DFT results

Mo2IrRh [Pmm2], neutral molybdenum vacancy (V(Mo)) (site 2 of 2), 32-atom cell by r2SCAN → DOS within ~0.4 eV of EF 0.808 states/eV per atom
HfNbNiSi2 [C2/m], cobalt substitutional on nickel (Co(Ni)), 1 in 6 by HSE06 → DOS within ~0.4 eV of EF 0.374 states/eV per atom
Fe3Co2 [I4/mmm] by r2SCAN → DOS within ~0.4 eV of EF 0.404 states/eV per atom, spin polarization near EF -36.55 %, highest spin moment of any atom 3.066 Bohr magnetons
CrGaAl2 [I4/mmm] by HISS → DOS within ~0.4 eV of EF 0.214 states/eV per atom, highest spin moment of any atom 3.533 Bohr magnetons
CaMnFeSi2 [I-4m2] by HSE06 → DOS within ~0.4 eV of EF 0.455 states/eV per atom, spin polarization near EF -11.37 %, highest spin moment of any atom 3.522 Bohr magnetons
W2CoPt5 [Amm2] by LAK → DOS within ~0.4 eV of EF 0.690 states/eV per atom
NiAs-type AlP, carbon substitutional on phosphorus (C(P)), 1 in 18 by MS-PBEl → DOS within ~0.4 eV of EF 0.229 states/eV per atom
ordered LaPdSi1.5Ge0.5 [Amm2] by rev-vdW-DF2 → DOS within ~0.4 eV of EF 0.387 states/eV per atom
Lu3In5 [Cmmm] by HSE06 → DOS within ~0.4 eV of EF 0.444 states/eV per atom
Ta4NbW11 [P-4m2] by r2SCAN → DOS within ~0.4 eV of EF 0.449 states/eV per atom
HfPt4Se10 [P-3m1], neutral Pt vacancy (site 1 of 2), 45-atom cell by r2SCAN+D3(BJ)-ATM → DOS within ~0.4 eV of EF 0.187 states/eV per atom
Ba2Pt6BGe [R-3m] by HSEsol → DOS within ~0.4 eV of EF 0.214 states/eV per atom
huntite-type EuAl3B4O12, fluorine substitutional on oxygen (F(O)) (site 2 of 3), 1 in 24 by HSE06 (remark: doubtful: the cell's symmetry or starting geometry may have kept it from a lower structure) → DOS within ~0.4 eV of EF 0.070 states/eV per atom, spin polarization near EF 100 %, highest spin moment of any atom 6.404 Bohr magnetons
MoFeGa [P-62m] by HSE12 → DOS within ~0.4 eV of EF 0.306 states/eV per atom
Ti6Ir7Al16 [Fm-3m], Cd substituting for Al (13-fold site), 1 in 16 by PBEsol (remark: doubtful) → DOS within ~0.4 eV of EF 0.591 states/eV per atom
ordered Sn0.5Si3.5Ge3C [Imm2], neutral tin on the silicon site (Sn(Si)) (next to 4 Ge), 32-atom cell by r2SCAN → DOS within ~0.4 eV of EF 0.176 states/eV per atom
IrNi2 [I4/mmm] by WC → DOS within ~0.4 eV of EF 1.667 states/eV per atom
ordered Cs0.25K0.75HfTe2 [R3m] by BEEF-vdW → DOS within ~0.4 eV of EF 0.512 states/eV per atom, ΔE_mix vs. R3m KHfTe2 and R3m CsHfTe2 7.730 meV atom⁻¹
Ti2Nb2GaC3 [P63/mmc], Zr substituting for Ti, 8.33% Zr by BEEF-vdW → DOS within ~0.4 eV of EF 0.459 states/eV per atom
Pd5Se2 [P-1], iodine substitutional on selenium (I(Se)), 1 in 8 by HISS → DOS within ~0.4 eV of EF 0.379 states/eV per atom
Ni3Sb2As2 [P2_1/c] by PBEsol → DOS within ~0.4 eV of EF 0.509 states/eV per atom
Au8Ag3Ga2 [Cmmm] by r2SCAN+SOC → DOS within ~0.4 eV of EF 0.287 states/eV per atom
ZrW2MoSe8 [Pmm2] by GAM → DOS within ~0.4 eV of EF 0.330 states/eV per atom
V10CuAu [C2/m] by HISS+SOC → DOS within ~0.4 eV of EF 0.595 states/eV per atom
Ba3Pt7B2 [C2/m] by EV93 → DOS within ~0.4 eV of EF 0.281 states/eV per atom
ordered W0.5Mo0.5Ge0.5Si1.5 [P4/mmm] by HISS → DOS within ~0.4 eV of EF 0.061 states/eV per atom
YbPtBi [F-43m], Al substituting for Pt, 1 in 16 by r2SCAN (remark: doubtful) → DOS within ~0.4 eV of EF 5.376 states/eV per atom
La2AsTe [R-3m], lead substitutional on arsenic (Pb(As)), 14.3% Pb by HSE06 → DOS within ~0.4 eV of EF 0.337 states/eV per atom
CaZn2Sb2 [Amm2], silicon substitutional on antimony (Si(Sb)) (8-fold site), 1 in 12 by PBEsol → DOS within ~0.4 eV of EF 0.204 states/eV per atom
Zr2CuAs4 [P-4m2], neutral arsenic on the zirconium site (As(Zr)), 28-atom cell by MS-PBEl → DOS within ~0.4 eV of EF 0.265 states/eV per atom
Pd7B3 [P6_3mc], neutral interstitial boron (B(i)), 40-atom cell by r2SCAN+SOC → DOS within ~0.4 eV of EF 0.321 states/eV per atom
Zr2GaSb3 [P-4m2], tungsten substitutional on zirconium (W(Zr)), 1 in 8 by r2SCAN+D3(BJ)-ATM+SOC → DOS within ~0.4 eV of EF 0.328 states/eV per atom